Task: estimate the r2SCAN+U+rVV10 result for KBiCuCl6 in C2.
Answer: μ_Cu 0.62 μ_B